DFT results

Task: estimate the PET-OMat-S (machine-learned potential) result for Ni4Co [I4/m, tetragonal] (shear strain of +4.5% between the [110] and [001] directions).
Answer: strain energy 9.365 meV per atom and shear stress τ 6.228 GPa

Q: What does DFT (PBEsol) give for BeNaKGeCl6 [R3, rhombohedral] ((0001) in-plane biaxial strain of -1%)?
A: The strain energy is 0.538 meV per atom, the mean biaxial stress (tension positive) is -0.213 GPa and the hole effective mass (harmonic mean over directions) is 3.596 m_e.

Q: What does PET-OMAD-S (machine-learned potential) give for Mo5Nb2 [C2/m, monoclinic] (+3% biaxial (001) strain at constant perpendicular cell length)?
A: The strain energy is 43.59 meV per atom and the mean biaxial stress (tension positive) is 13.82 GPa.

Q: What does r2SCAN meta-GGA give for In3PdIrHf3 [P-6, hexagonal] ((11-20) in-plane biaxial strain of -1%) (remark: doubtful)?
A: The strain energy is 2.434 meV per atom.

Task: estimate the PET-OMat-S (machine-learned potential) result for Cu3Ni4Co [P2/m, monoclinic] ((001) in-plane biaxial strain of -1%).
Answer: strain energy 2.700 meV per atom and mean biaxial stress (tension positive) -3.985 GPa

Q: What does CHGNet 0.3.0 (machine-learned potential) give for Pd3Fe5Cr2 [P2/m, monoclinic] (shear strain of +1.12% between the [001] and [010] directions)?
A: The strain energy is 0.086 meV per atom and the shear stress τ is 0.212 GPa.

Task: estimate the PET-OMat-S (machine-learned potential) result for Ti4Sn3SrO12 [Amm2, orthorhombic] (uniaxial strain ε = -1.5% along [010]).
Answer: strain energy 1.186 meV per atom and uniaxial stress (tension positive) -1.751 GPa

Q: What does EAM (force field) give for Au3Co2Ti3 [P-62m, hexagonal] (shear strain of +2.25% between the [11-20] and [0001] directions)?
A: The strain energy is 1.142 meV per atom and the shear stress τ is 1.003 GPa.

Q: What does SevenNet-0+D3(BJ) (machine-learned potential) give for C2H12F6N6Ti [C2/m] (+2.4% biaxial strain in the (001) plane)?
A: The strain energy is 2.346 meV per atom and the mean biaxial stress (tension positive) is 1.485 GPa.

Q: What does N12 give for Ga5AlAs4Sb2 [P3m1] (-2.4% biaxial strain in the (0001) plane)?
A: The strain energy is 14.11 meV per atom and the mean biaxial stress (tension positive) is -3.821 GPa.

Q: What does DFT (PBEsol) give for Tl2NbO3F [I4mm] (-1.5% uniaxial strain along [100], other dimensions held)?
A: The strain energy is 2.382 meV per atom and the uniaxial stress (tension positive) is -2.607 GPa.

Task: estimate the EAM (force field) result for PtCu3Ag3 [Cmcm, orthorhombic] (+1% biaxial (100) strain at constant perpendicular cell length).
Answer: strain energy 1.895 meV per atom and mean biaxial stress (tension positive) 2.093 GPa

Task: estimate the PET-OMat-S (machine-learned potential) result for AgNi2IO6 [R3] (+2% biaxial strain in the (0001) plane, other dimensions held) (remark: not the ground state).
Answer: strain energy 8.658 meV per atom and mean biaxial stress (tension positive) 5.550 GPa

Q: What does DFT (PBEsol) give for Ta2YLaO8 [P2, monoclinic] (shear strain of +2.4% between the [010] and [001] directions)?
A: The strain energy is 1.465 meV per atom and the shear stress τ is 1.520 GPa.

Task: estimate the PET-OMat-S (machine-learned potential) result for PtBaGe [P213, cubic] ((001) in-plane biaxial strain of -2%).
Answer: strain energy 3.484 meV per atom and mean biaxial stress (tension positive) -0.847 GPa

Q: What does DFT (PBEsol) give for beta-NbBiO4 ((010) in-plane biaxial strain of -1%)?
A: The strain energy is 1.814 meV per atom and the mean biaxial stress (tension positive) is -1.986 GPa.